rhombohedral CaPd4O8 (space group R-3m, #166) by PET-OMat-S (machine-learned potential) (remark: without LO-TO splitting) → highest-frequency Γ mode without LO–TO splitting 529 cm-1
tetragonal SrRh4P3 (space group P4/mmm, #123) by MACE-MPA-0 (machine-learned potential) (remark: without LO-TO splitting) → highest-frequency Γ mode without LO–TO splitting 345 cm-1
hexagonal Hf3S (space group P6322, #182) by SevenNet-0 (machine-learned potential) (remark: doubtful: it relaxed to a cell whose proportions differ from the given one's by over 8%; without LO-TO splitting) → highest-frequency Γ mode without LO–TO splitting 297 cm-1
rhombohedral Zr2AgGa3 (space group R-3m, #166) by PET-OMat-S (machine-learned potential) (remark: without LO-TO splitting) → highest-frequency Γ mode without LO–TO splitting 281 cm-1
RuPt (space group P4/mmm), +2.25% shear strain between [001] and [100] by vdW-DF-C09 (remark: without LO-TO splitting) → highest-frequency Γ mode without LO–TO splitting 214 cm-1
ZrRuCoMg (space group F-43m) by MACE-MPA-0 (machine-learned potential) (remark: without LO-TO splitting) → highest-frequency Γ mode without LO–TO splitting 304 cm-1
monoclinic NaHSe (sodium hydroselenide) (space group Cc, #9) by PBEsol (remark: without LO-TO splitting) → highest-frequency Γ mode without LO–TO splitting 2272 cm-1
tetragonal NbCu2Al (space group P4/mmm, #123) by PBEsol (remark: without LO-TO splitting) → highest-frequency Γ mode without LO–TO splitting 294 cm-1
tetragonal Zr2VW3 (space group P4/mmm, #123) by PBEsol (remark: without LO-TO splitting) → highest-frequency Γ mode without LO–TO splitting 275 cm-1
TiNi4S4 (space group I-42m) by PBEsol (remark: without LO-TO splitting) → highest-frequency Γ mode without LO–TO splitting 477 cm-1
hexagonal ScIrAl (space group P-62m, #189) by r2SCAN (remark: without LO-TO splitting) → highest-frequency Γ mode without LO–TO splitting 350 cm-1
orthorhombic V6WFe (space group Amm2, #38) by SevenNet-l3i5 (machine-learned potential) (remark: without LO-TO splitting) → highest-frequency Γ mode without LO–TO splitting 285 cm-1
orthorhombic ZrNbAl6 (space group Amm2, #38) by PET-MAD-S 1.6 (machine-learned potential) (remark: without LO-TO splitting) → highest-frequency Γ mode without LO–TO splitting 349 cm-1
alpha-B2O3 (space group P3121), started as P3121 by PBEsol (remark: without LO-TO splitting) → highest-frequency Γ mode without LO–TO splitting 1452 cm-1
Fe5Ni7 (space group C2/m) by MEAM (force field) (remark: without LO-TO splitting) → highest-frequency Γ mode without LO–TO splitting 287 cm-1
tetragonal Hg2Cd5S7 (space group I-4m2, #119) by LDA (remark: without LO-TO splitting) → highest-frequency Γ mode without LO–TO splitting 315 cm-1
tetragonal MnV5Cr2 (space group I4/mmm, #139) by HSE06 (remark: without LO-TO splitting) → highest-frequency Γ mode without LO–TO splitting 344 cm-1
TaPt4Se8Te2 (space group P3m1) by rVV10 (remark: without LO-TO splitting) → highest-frequency Γ mode without LO–TO splitting 212 cm-1
hexagonal SrLiAs (space group P63/mmc, #194) by vdW-DF-C09 (remark: without LO-TO splitting) → highest-frequency Γ mode without LO–TO splitting 420 cm-1
Ce4PdPtN4 (space group Cmmm) by PET-OMat-S (machine-learned potential) (remark: without LO-TO splitting) → highest-frequency Γ mode without LO–TO splitting 567 cm-1
rhombohedral MgHg2Be2Te5 (space group R3m, #160) by PET-OMAD-S (machine-learned potential) (remark: without LO-TO splitting) → highest-frequency Γ mode without LO–TO splitting 481 cm-1
FeCo2Ni (space group P4/mmm) by PET-OMat-S (machine-learned potential) (remark: without LO-TO splitting) → highest-frequency Γ mode without LO–TO splitting 275 cm-1
monoclinic Pb5HgO6 (space group C2/m, #12) by MACE-MPA-0 (machine-learned potential) (remark: without LO-TO splitting) → highest-frequency Γ mode without LO–TO splitting 358 cm-1
Fe3Co4Si (space group I4/mmm) by PBEsol (remark: without LO-TO splitting) → highest-frequency Γ mode without LO–TO splitting 352 cm-1
hexagonal Co3Cu (space group P63/mmc, #194) by EAM (force field) (remark: without LO-TO splitting) → highest-frequency Γ mode without LO–TO splitting 310 cm-1
rhombohedral ZnAlSbSe (space group R3m, #160) by MACE-MPA-0 (machine-learned potential) (remark: without LO-TO splitting) → highest-frequency Γ mode without LO–TO splitting 319 cm-1
rhombohedral SbGaF6 (space group R-3, #148) by PBEsol (remark: without LO-TO splitting) → highest-frequency Γ mode without LO–TO splitting 564 cm-1
monoclinic Al2In4SbPAs4 (space group Cm, #8) by PBEsol (remark: without LO-TO splitting) → highest-frequency Γ mode without LO–TO splitting 385 cm-1
tetragonal La2Li3AlGe4 (space group P-4m2, #115) by PET-OMat-S (machine-learned potential) (remark: without LO-TO splitting) → highest-frequency Γ mode without LO–TO splitting 453 cm-1
tetragonal MnFe2Co (space group I4/mmm, #139) by SevenNet-l3i5 (machine-learned potential) (remark: without LO-TO splitting) → highest-frequency Γ mode without LO–TO splitting 234 cm-1
monoclinic AgC5N6H3 (space group P21/c, #14), under uniaxial strain of -1.2% in the [001] direction by PBEsol (remark: without LO-TO splitting) → highest-frequency Γ mode without LO–TO splitting 3076 cm-1
tetragonal FePt3Cd2 (space group P4/mmm, #123) by HSE06 (remark: without LO-TO splitting) → highest-frequency Γ mode without LO–TO splitting 242 cm-1